DFT results

## B14As3P11 [P3m1]
r2SCAN+rVV10 results
energy of formation: -0.38 eV/atom

## SiSe (silicon monoselenide) [Cmc21]
r2SCAN+rVV10 results
net moment: 0.00 μB/atom

## Rb3MgRh3Sn3O14 [P1]
r2SCAN results
net moment: 0.00 μB/atom

## pyrochlore Lu2V2O7
r2SCANh results
energy of formation: -3.28 eV/atom

## ScNi5 [F-43m]
r2SCAN results
energy of formation: -0.23 eV/atom

## KSc3Ta2W2O16 [P2/c], (100) surface
r2SCAN results
semilocal ionisation energy: 3.57 eV
semilocal electron affinity: -0.27 eV

## (0 0 1) In2WO4 surface [C2], alternative termination
r2SCAN+rVV10 results
remark: may be polar
surface energy: 0.38 J/m2

## FeNi2Te [Amm2]
r2SCAN results
remark: the magnetic order is undecided
net moment: 0.91 μB/atom

## Cs4Zr9N12 [P-1]
r2SCAN+rVV10 results
density: 3.51 g/cm³
energy above competing phases: 36 meV/atom
cohesive energy: 6.12 eV/atom
states at Fermi level: 0.28 per eV per atom

## Li3Ir3In2 [P-4m2]
r2SCAN+rVV10 results
net moment: 0.00 μB/atom

## Sr3GaTe4 [R-3m], v_Te
r2SCAN, against HSE06's band edges results
defect's donor level, below the conduction-band bottom: 1.14 eV
defect's deepest level, from the nearer band edge: 0.61 eV

## Mg2Ni2Ta2O9 [P-3c1], neutral O vacancy
r2SCAN+U results
change of the net moment by a vacancy: 0.00 μB